DFT results

When interstitial Zn in wurtzite AlN (P63mc) (charge +2, no free-carrier scattering, 1e20 defects/cm³, averaged over directions) is calculated with r²SCAN + T-matrix and Boltzmann transport (remark: this method missed its lab check on dopants that give free carriers; the defect's scattering is probably a little low), the lattice thermal conductivity κ_L at 300 K with the defect modeled as a massless force-constant perturbation is 174 W/(m K).

When an As substitutional on Al in alpha-aluminum(III) oxide (charge state -2, off-center As, free-carrier scattering neglected, defect concentration 1×10²⁰ cm⁻³) is calculated with PBEsol (partly with r²SCAN force constants) + T-matrix and Boltzmann transport (remark: the same calculation in r2SCAN missed its lab check on dopants that give free carriers; the defect's scattering is probably a little low), the in-plane (⊥ c) lattice thermal conductivity at 300 K is 23.8 W/(m K) and the lattice thermal conductivity along the c axis at 300 K is 23.4 W/(m K).

We ran r²SCAN + T-matrix and Boltzmann transport on Ti on In's site in zinc-blende InP (F-43m) (charge +1, no free-carrier scattering, 1e20 defects/cm³) (remark: this method missed its lab check on dopants that give free carriers; the defect's scattering is probably a little low) and found that its κ_lat at 300 K with the defect modeled as a pure force-constant perturbation is 34.0 W/(m K).

We ran PBEsol (partly with r²SCAN force constants) + T-matrix and Boltzmann transport on a W substitutional on Ga in β-gallium sesquioxide (C2/m) (Ga_oct site, charge state +3, n_def = 1 × 10²⁰ cm⁻³, scattering by free carriers not included, isotropic average) (remark: the same calculation in r2SCAN missed its lab check on dopants that give free carriers; the change in the bonds probably reaches beyond the atoms calculated) and found that its phonon thermal conductivity at 300 K with the defect's mass mismatch but unchanged force constants is 14.4 W/(m K).

When Cl in an interstitial position in 3C-carborundum (F-43m) (defect charge +1, carrier-phonon scattering not included) is calculated with HSE06 (partly with r²SCAN force constants) + T-matrix and Boltzmann transport (remark: the same calculation in r2SCAN missed its lab check on dopants that give free carriers; the defect's scattering is probably a little low; may not be converged in the phonon mesh; from a small supercell, whose images affect the defect strongly), the κ_L at 300 K with 1 × 10¹⁷ defects/cm³ is 539 W/(m K), the lattice thermal conductivity κ_L (300 K, 1e18 defects/cm³) is 522 W/(m K), the lattice thermal conductivity κ_l (300 K, 1e19 defects/cm³) is 430 W/(m K), the phonon thermal conductivity at 300 K and a defect density of 1 × 10²⁰ cm⁻³ is 246 W/(m K) and the lattice thermal conductivity at 300 K for a defect concentration of 1 × 10²¹ cm⁻³ is 110 W/(m K).

We ran r²SCAN + T-matrix and Boltzmann transport on a H substitutional on O in rhombohedral IGZO (R3m) (direction-averaged, ordered crystal model, O site in a 1 Ga/3 Zn coordination shell, defect charge q = +1, N_def = 1×10^20 cm^-3, phonon-electron scattering omitted) (remark: this method missed its lab check on dopants that give free carriers; the real, disordered material conducts heat much less well) and found that its phonon thermal conductivity at 300 K with the defect's mass mismatch but unchanged force constants is 24.7 W/(m K).

When B on N's site in beta-Si3N4 (P63/m) (2c (on the threefold axis) N site, neutral, B relaxed off the site, averaged over directions) is calculated with r²SCAN + T-matrix and Boltzmann transport (remark: this method missed its lab check; this method makes the pure crystal's conductivity far too high), the κ_L at 300 K with 1 × 10¹⁷ defects/cm³ is 205 W/(m K), the lattice thermal conductivity κ_L (300 K, 1e18 defects/cm³) is 203 W/(m K), the lattice thermal conductivity κ_l (300 K, 1e19 defects/cm³) is 190 W/(m K), the phonon thermal conductivity at 300 K and a defect density of 1 × 10²⁰ cm⁻³ is 133 W/(m K) and the lattice thermal conductivity at 300 K for a defect concentration of 1 × 10²¹ cm⁻³ is 64.3 W/(m K).

We ran PBEsol (partly with r²SCAN force constants) + T-matrix and Boltzmann transport on a Hf substitutional on B in c-boron monoarsenide (off-centre Hf configuration with q = +1, phonon–electron scattering omitted) (remark: the same calculation in r2SCAN missed its lab check on dopants that give free carriers; rough, as it's largely extrapolated to long waves; from a small supercell, whose images affect the defect strongly) and found that its lattice thermal conductivity at 300 K for a defect concentration of 1 × 10²¹ cm⁻³ is 25.0 W/(m K).

We ran r²SCAN + T-matrix and Boltzmann transport on a P substitutional on Mg in rock-salt magnesium monoxide (q = +3, defect density 1×10²⁰ cm⁻³, without phonon-carrier scattering) (remark: this method missed its lab check on dopants that give free carriers) and found that its phonon thermal conductivity at 300 K with the defect's mass mismatch but unchanged force constants is 52.9 W/(m K).

We ran HSE06 (partly with r²SCAN force constants) + T-matrix and Boltzmann transport on a C substitutional on O in monoclinic hafnium(IV) oxide (O_3c site, defect charge -2, scattering by carriers omitted, directional average) (remark: the same calculation in r2SCAN missed its lab check on dopants that give free carriers; the defect's scattering is probably a little low; the host's anharmonic force constants fit less well than usual) and found that its κ_L at 300 K with 1 × 10¹⁷ defects/cm³ is 13.1 W/(m K), its lattice thermal conductivity κ_L (300 K, 1e18 defects/cm³) is 13.0 W/(m K), its lattice thermal conductivity κ_l (300 K, 1e19 defects/cm³) is 12.7 W/(m K), its phonon thermal conductivity at 300 K and a defect density of 1 × 10²⁰ cm⁻³ is 10.9 W/(m K) and its lattice thermal conductivity at 300 K for a defect concentration of 1 × 10²¹ cm⁻³ is 6.40 W/(m K).

We ran HSE06 (partly with r²SCAN force constants) + T-matrix and Boltzmann transport on Ta on Zn's site in wurtzite ZnO (P63mc) (charge +3, no free-carrier scattering, 1e20 defects/cm³) (remark: the same calculation in r2SCAN missed its lab check on dopants that give free carriers; the defect's scattering is probably a little low) and found that its in-plane (⊥ c) lattice thermal conductivity at 300 K is 23.0 W/(m K) and its lattice thermal conductivity along the c axis at 300 K is 21.7 W/(m K).

When a Sb substitutional on In in wurtzite indium mononitride (charge state +2, free-carrier scattering neglected, defect concentration 1 × 10²⁰ cm⁻³, directionally averaged) is calculated with HSE06 (partly with r²SCAN force constants) + T-matrix and Boltzmann transport (remark: the same calculation in r2SCAN missed its lab check on dopants that give free carriers; the defect's scattering is probably a little low), the κ_lat at 300 K with the defect modeled as a pure force-constant perturbation is 84.7 W/(m K).

We ran r²SCAN + T-matrix and Boltzmann transport on H in an interstitial position in zinc-blende boron nitride (uncharged, spin moment 1 μ_B per defect, 1e20 defects per cm³) (remark: this method missed its lab check; leaves out scattering by the defect's spin or reorientation) and found that its lattice contribution to thermal conductivity at 300 K including boundary scattering with L_b = 20 nm is 59.4 W/(m K), its lattice contribution to thermal conductivity at 300 K including boundary scattering with L_b = 100 nm is 158 W/(m K) and its lattice contribution to thermal conductivity at 300 K including boundary scattering with L_b = 1000 nm is 331 W/(m K).

When a Ta substitutional on In in ZB indium monoarsenide (q = +2, defect density 1×10²⁰ cm⁻³, without phonon-carrier scattering) is calculated with HSE06 (partly with r²SCAN force constants) + T-matrix and Boltzmann transport (remark: the same calculation in r2SCAN missed its lab check on dopants that give free carriers; the defect's scattering is probably a little low; the change in the bonds probably reaches beyond the atoms calculated; from a small supercell, whose images affect the defect strongly), the lattice contribution to thermal conductivity at 300 K including boundary scattering with L_b = 20 nm is 2.55 W/(m K), the lattice contribution to thermal conductivity at 300 K including boundary scattering with L_b = 100 nm is 4.86 W/(m K) and the lattice contribution to thermal conductivity at 300 K including boundary scattering with L_b = 1000 nm is 8.91 W/(m K).

We ran r²SCAN + T-matrix and Boltzmann transport on a Ta substitutional on Ga in zinc-blende gallium monoarsenide (F-43m) (charge q = 0, 2S = 2) (remark: this method missed its lab check; leaves out scattering by the defect's spin or reorientation) and found that its κ_L at 300 K with 1 × 10¹⁷ defects/cm³ is 42.5 W/(m K), its lattice thermal conductivity κ_L (300 K, 1e18 defects/cm³) is 42.1 W/(m K), its lattice thermal conductivity κ_l (300 K, 1e19 defects/cm³) is 38.7 W/(m K), its phonon thermal conductivity at 300 K and a defect density of 1 × 10²⁰ cm⁻³ is 26.0 W/(m K) and its lattice thermal conductivity at 300 K for a defect concentration of 1 × 10²¹ cm⁻³ is 10.8 W/(m K).

We ran r²SCAN + T-matrix and Boltzmann transport on interstitial Zn in wurtzite GaN (P63mc) (charge +2, no free-carrier scattering, averaged over directions) (remark: this method missed its lab check on dopants that give free carriers; the defect's scattering is probably a little low) and found that its κ_L at 300 K with 1 × 10¹⁷ defects/cm³ is 240 W/(m K), its lattice thermal conductivity κ_L (300 K, 1e18 defects/cm³) is 234 W/(m K), its lattice thermal conductivity κ_l (300 K, 1e19 defects/cm³) is 193 W/(m K), its phonon thermal conductivity at 300 K and a defect density of 1 × 10²⁰ cm⁻³ is 99.2 W/(m K) and its lattice thermal conductivity at 300 K for a defect concentration of 1 × 10²¹ cm⁻³ is 37.3 W/(m K).